DFT results

| formula | symmetry | system | theory | result |
|---|---|---|---|---|
| alpha-RhBi₂ | - | (100)-oriented surface, slab: large | BEEF-vdW, on RPBE's structures | E_ads of OH (BEEF-vdW) 0.34 eV; E_ads of OOH (BEEF-vdW) 3.51 eV; ΔΔE_ads(OH − OOH) calculated with BEEF-vdW -3.17 eV |
| Pt₆GaO₈ | Fm3̄m | (111)-oriented surface, slab: large | BEEF-vdW, on RPBE's structures | E_ads of OH (BEEF-vdW) -0.05 eV |